DFT results

[DFT-HSE06] Cd4SnS4Se [Cm], neutral Cd vacancy (site 4 of 4), 30-atom cell: density of states within about 0.4 eV of the Fermi energy = 0.128 states/eV per atom